| formula | theory | remark | result |
|---|---|---|---|
| AgCl(110)/SnO$_2$(100), coincidence cell 3 | r2SCAN+rVV10 | - | work of separation 0.551 J m⁻²; shortest film–substrate distance 2.18 Å; interfacial dipole 0.175 eV |
| Dy(10$\bar{1}$0)/SrMg$_2$Sb$_2$(10$\bar{1}$1) | r2SCAN+rVV10 | this method failed a lab check: work of separation | work of separation 1.23 J m⁻² |